At the HSE06 level, B on Si's site next to Y on Hf's site in HfSiO4 (I41/amd) (in its lowest form at each charge) (remark: the supercell may bias an open shell's anisotropy; not checked against measurements) shows a formation energy shift per percent of tensile biaxial (001) strain, q = -1, at EF = EV of -51 meV/%, a strain derivative of the defect formation energy for uniaxial stress along [100] (tensile strain positive), charge state -1, EF at the VBM, minimum over defect orientations of -32 meV/% and a formation energy change per unit tensile strain under [100] uniaxial stress, highest value over orientations, q = -1, EF at the valence band maximum of -17 meV/%. At the HSE06 level, Co_Al in rhombohedral LaAlO3 (R-3c) (lowest-energy configuration for each charge state) (remark: rough, as the host's stress is far from linear; the supercell may bias an open shell's anisotropy; a doubtful electronic state; not checked against measurements) shows a formation energy shift per percent of tensile biaxial (001) strain, q = +1, at EF = EV of 3 meV/% and a linear coefficient of E_f(ε) for uniaxial stress in the [100] direction, ε > 0 in tension, charge state +1, εF at the VBM of 1 meV/%. According to HSE06, Ta_Hf-Sc_Hf in monoclinic HfO2 (P2_1/c) (lowest-energy configuration for each charge state) (remark: the supercell may bias an open shell's anisotropy; not checked against measurements) has a formation energy shift per percent of tensile biaxial (001) strain, q = +1, at EF = EV of 79 meV/% and a linear coefficient of E_f(ε) for uniaxial stress in the [100] direction, ε > 0 in tension, charge state +1, εF at the VBM of 32 meV/%. At the HSE06 level, Fe_i in beta-Si3N4 (lowest-energy configuration for each charge state) (remark: the supercell may bias an open shell's anisotropy; not checked against measurements) shows a formation energy shift per percent of tensile biaxial (001) strain, q = +1, at EF = EV of -37 meV/% and a linear coefficient of E_f(ε) for uniaxial stress in the [100] direction, ε > 0 in tension, charge state +1, εF at the VBM of -11 meV/%. According to r²SCAN, C_O-C_O in α-quartz SiO2 (P3_221) (lowest-energy configuration for each charge state) (remark: the supercell may bias an open shell's anisotropy; depends on the cell's size; not checked against measurements) has a formation energy shift per percent of tensile biaxial (001) strain, q = -1, at EF = EV of 33 meV/%, a strain derivative of the defect formation energy for uniaxial stress along [100] (tensile strain positive), charge state -1, EF at the VBM, minimum over defect orientations of -50 meV/% and a formation energy change per unit tensile strain under [100] uniaxial stress, highest value over orientations, q = -1, EF at the valence band maximum of 68 meV/%. At the r²SCAN level, interstitial Ag in alpha-Al2O3 (R-3c) (in its lowest form at each charge) (remark: the same atoms are lower as another defect; the supercell may bias an open shell's anisotropy; not checked against measurements) shows a formation energy shift per percent of tensile biaxial (001) strain, q = +3, at EF = EV of -135 meV/% and a linear coefficient of E_f(ε) for uniaxial stress in the [100] direction, ε > 0 in tension, charge state +3, εF at the VBM of -48 meV/%. According to DD-r2SCAN, Y on Zr's site next to a vacancy of O in monoclinic ZrO2 (P21/c) (in its lowest form at each charge) (remark: the supercell may bias an open shell's anisotropy; not checked against measurements) has a dE_f/dε for biaxial strain in the (001) plane, tension positive, q = 0 of -47 meV/% and a formation energy change per unit tensile strain under [100] uniaxial stress, defect charge 0 of -34 meV/%. According to DD-r2SCAN, V_Sn-Ta_Sn in cassiterite (SnO2) (lowest-energy configuration for each charge state) (remark: the supercell may bias an open shell's anisotropy; not checked against measurements) has a formation energy shift per percent of tensile biaxial (001) strain, q = -2, at EF = EV of -190 meV/%, a strain derivative of the defect formation energy for uniaxial stress along [100] (tensile strain positive), charge state -2, EF at the VBM, minimum over defect orientations of -49 meV/% and a formation energy change per unit tensile strain under [100] uniaxial stress, highest value over orientations, q = -2, EF at the valence band maximum of -27 meV/%. At the DD-r2SCAN level, Zr_Ga-N_O in monoclinic Ga2O3 (lowest-energy configuration for each charge state) (remark: the pair may not be bound; the supercell may bias an open shell's anisotropy; not checked against measurements) shows a formation energy shift per percent of tensile biaxial (001) strain, q = +1, at EF = EV of -232 meV/% and a linear coefficient of E_f(ε) for uniaxial stress in the [100] direction, ε > 0 in tension, charge state +1, εF at the VBM of -58 meV/%. According to HSE06, Y_Ti-N_O in anatase TiO2 (I4_1/amd) (lowest-energy configuration for each charge state) (remark: the supercell may bias an open shell's anisotropy; not checked against measurements) has a formation energy shift per percent of tensile biaxial (001) strain, q = +1, at EF = EV of -149 meV/%, a strain derivative of the defect formation energy for uniaxial stress along [100] (tensile strain positive), charge state +1, EF at the VBM, minimum over defect orientations of -82 meV/% and a formation energy change per unit tensile strain under [100] uniaxial stress, highest value over orientations, q = +1, EF at the valence band maximum of -37 meV/%. At the DD-r2SCAN level, Y_Ge-F_O in hexagonal GeO2 (lowest-energy configuration for each charge state) (remark: the supercell may bias an open shell's anisotropy; not checked against measurements) shows a formation energy shift per percent of tensile biaxial (001) strain, q = +1, at EF = EV of -68 meV/%, a strain derivative of the defect formation energy for uniaxial stress along [100] (tensile strain positive), charge state +1, EF at the VBM, minimum over defect orientations of -56 meV/% and a formation energy change per unit tensile strain under [100] uniaxial stress, highest value over orientations, q = +1, EF at the valence band maximum of 22 meV/%. At the DD-r2SCAN level, F on O's site next to Ti on Mg's site in MgO (Fm-3m) (in its lowest form at each charge) (remark: the supercell may bias an open shell's anisotropy; a doubtful electronic state; not checked against measurements) shows a min. slope of formation energy vs. (001) biaxial tensile strain across orientational variants of the defect, charge 0 of -144 meV/%, a (dE_f/dε_∥)_max over orientations, (001) biaxial strain, tension positive, q = 0 of -96 meV/%, a dE_f/dε for uniaxial stress ∥ [110] (ε > 0 in tension, q = 0, min. over orientations) of -67 meV/% and a strain derivative of the defect formation energy for uniaxial stress along [110] (tensile strain positive), charge state 0, maximum over defect orientations of -45 meV/%. At the HSE06 level, Ti_Hf-F_O in HfZrO4 (Pc) (ordered alloy, lowest-energy configuration for each charge state) (remark: the supercell may bias an open shell's anisotropy; not checked against measurements) shows a formation energy shift per percent of tensile biaxial (001) strain, q = -1, at EF = EV of -17 meV/% and a linear coefficient of E_f(ε) for uniaxial stress in the [100] direction, ε > 0 in tension, charge state -1, εF at the VBM of 20 meV/%. At the HSE06 level, La_Ca-La_Ca in CaF2 (Fm-3m) (lowest-energy configuration for each charge state) (remark: the supercell may bias an open shell's anisotropy; not checked against measurements) shows a lower bound over defect orientations of the formation energy change per unit tensile biaxial strain in the (001) plane, charge +1, Fermi level at VBM of -175 meV/%, a largest (most positive) strain derivative of the formation energy among defect orientations, (001) biaxial tension, charge state +1, Fermi level at the valence band maximum of -136 meV/%, a strain derivative of the defect formation energy for uniaxial stress along [110] (tensile strain positive), charge state +1, EF at the VBM, minimum over defect orientations of -49 meV/% and a formation energy change per unit tensile strain under [110] uniaxial stress, highest value over orientations, q = +1, EF at the valence band maximum of -22 meV/%. At the HSE06 level, Hf_Y-Al_Y in cubic Y2O3 (Ia-3) (lowest-energy configuration for each charge state) (remark: the supercell may bias an open shell's anisotropy; unreliable, as a carrier is only weakly bound; not checked against measurements) shows a min. slope of formation energy vs. (001) biaxial tensile strain across orientational variants of the defect, charge 0 of 117 meV/%, a (dE_f/dε_∥)_max over orientations, (001) biaxial strain, tension positive, q = 0 of 143 meV/%, a dE_f/dε for uniaxial stress ∥ [110] (ε > 0 in tension, q = 0, min. over orientations) of -17 meV/% and a strain derivative of the defect formation energy for uniaxial stress along [110] (tensile strain positive), charge state 0, maximum over defect orientations of 111 meV/%.